Simulation summary

[PET-OMat-S (machine-learned potential)] RhPdIn2 (space group P4/mmm), input structure: variant 1 in space group P4/mmm: formation energy = -0.44 eV per atom
[HSE06] AgCu (space group P4/mmm), +2% uniaxial strain along [100]: DOS within ~0.2 eV of EF = 0.226 states/eV per atom, average electron speed at the Fermi level = 15.41 10⁵ m/s